Calculated properties

Within SevenNet-0 (machine-learned potential), H4Lu2S2Sr [I4/mmm, #139] (remark: without LO-TO splitting) is found to have a top zone-centre optical mode of 1174 cm^-1. Within SG4, AlNiP [F-43m, #216] is found to have an average DOS within approximately ±0.2 eV of the Fermi level of 0.185 states/eV per atom, an average band velocity magnitude at EF of 4.805 10⁵ m/s, an arithmetic mean of the Voigt and Reuss shear moduli of 49.94 GPa, an E_VRH of 135.0 GPa, an elastic modulus C11 of 185.7 GPa and an elastic modulus C12 of 134.1 GPa.